PET-OMat-S (machine-learned potential) gives AgAu3Cu2Ga4 [Amm2] a V/N of 16.5 Å3/atom.
r²SCAN predicts that a neutral Ga vacancy in GaMnV [I4mm] (27 atoms per supercell) has a density of electronic states g(E) within roughly 0.4 eV on either side of the Fermi level of 0.727 states/eV per atom.
PET-OMat-S (machine-learned potential) predicts that a neutral Ta vacancy in Ba4LiO12Ta3 [Im-3m] (40-atom cell, chemical potentials of the pure elements) has a ΔEf of 15.64 eV.
r²SCAN gives a (11-20)-oriented AlNTaTi surface [P-6m2] (thickness t = 4.5 Å) a work function Φ of 3.71 eV.